{"formula": "antipolar orthorhombic (Pbca) Hf0.5Zr0.5O2 with Sc on 12.5% of the cation sites and compensating vacancies on 3.12% of the O sites", "case": "clamped to the polar phase's (001) plane at 0% biaxial strain, in its own lowest orientation, one quasi-random Hf14Zr14Sc4O62 cell", "xc": "HSE06 on r2SCAN+rVV10 geometries", "remark": "not checked against measurements", "offset of the highest occupied level from that of the polar Pca2_1 film, aligned at the anions [eV]": -0.09, "conduction-band offset relative to the polar Pca21 film (anion-aligned) [eV]": -0.05}
{"formula": "tetragonal-phase Hf0.5Zr0.5O2 with space group P42/nmc", "case": "in-plane lattice fixed to the polar phase's (101) plane at -3% biaxial strain, most stable orientation of this phase, one Hf16Zr16O64 special quasirandom structure", "xc": "HSE06 on r2SCAN+rVV10 geometries", "remark": "not checked against measurements", "offset of the highest occupied level from that of the polar Pca2_1 film, aligned at the anions [eV]": -0.03, "conduction-band offset relative to the polar Pca21 film (anion-aligned) [eV]": 0.15}
{"formula": "polar orthorhombic (Pca21) HfO2 with Y on 12.5% of the cation sites and compensating vacancies on 3.12% of the O sites", "case": "clamped to the polar phase's (001) plane at 0% biaxial strain, in its own lowest orientation, one quasi-random Hf28Y4O62 cell", "xc": "HSE06 on r2SCAN+rVV10 geometries", "remark": "not checked against measurements", "offset of the highest occupied level from that of the polar Pca2_1 film, aligned at the anions [eV]": 0.00, "conduction-band offset relative to the polar Pca21 film (anion-aligned) [eV]": 0.00}
{"formula": "noncentrosymmetric orthorhombic Pca2₁ polymorph of ZrO2", "case": "on a (011) polar-phase template at +2% epitaxial strain, each phase in its own minimum-energy orientation", "xc": "HSE06 on r2SCAN+rVV10 geometries", "remark": "not checked against measurements", "offset of the highest occupied level from that of the polar Pca2_1 film, aligned at the anions [eV]": 0.00, "conduction-band offset relative to the polar Pca21 film (anion-aligned) [eV]": 0.00}